Calculated properties

Formula  System  Functional  Remark  Removal energy at the easiest site found, with any ligands taken from the surface [eV]
initially bare amorphous InGaZnO4, after adsorbing 7.7 HBr per nm²  removal of one surface atom as H2O(g), 1.16 nm² cell  r2SCAN+rVV10  not checked against measurements; a rebuilt layer, which a real surface needn't reach; an upper bound; one patch of a glass that a learned potential made  1.04
Ge(110):H with one H on every top-layer Ge atom, after uptake of 2.2 HCl per nm²  removal of one surface atom as GeCl2(g), A = 1.36 nm² per surface cell  HSE06//r2SCAN+rVV10  not checked against measurements; a rebuilt layer, which a real surface needn't reach; an upper bound  3.14
initially clean GaAs(110) with 2.2 adsorbed HBr molecules per nm²  removal of one surface atom as GaBr3(g), A = 1.35 nm² per surface cell  rev-vdW-DF2//r2SCAN+rVV10  not checked against measurements; an upper bound  2.84
initially bare Cu(100), after adsorbing 1.0 S per nm²  removal of one surface atom as Cu(g), 1.01 nm² cell  RPBE//r2SCAN+rVV10  not checked against measurements; an upper bound  3.65
F adsorbed on clean W(100), coverage 1.3 nm⁻²  removal of one surface atom as WF(g), A = 0.80 nm² per surface cell  r2SCAN+rVV10  not checked against measurements; an upper bound; r2SCAN+rVV10's magnetism here may be an artefact  8.97
S adsorbed on clean Al(100), coverage 6.3 nm⁻²  removal of one surface atom as Al(g), A = 1.27 nm² per surface cell  RPBE//r2SCAN+rVV10  not checked against measurements; a rebuilt layer, which a real surface needn't reach; an upper bound  3.75
restructured a-Si3N4 bearing F and NH, with 3.4 HF nm⁻² adsorbed  removal of one surface atom as SiF4(g), A = 1.16 nm² per surface cell  RPBE//r2SCAN+rVV10  not checked against measurements; a rebuilt layer, which a real surface needn't reach; an upper bound; one patch of a glass that a learned potential made  2.44
F adsorbed on clean Au(111), coverage 3.4 nm⁻²  removal of one surface atom as Au(g), A = 0.87 nm² per surface cell  r2SCAN+rVV10  not checked against measurements; an upper bound  4.20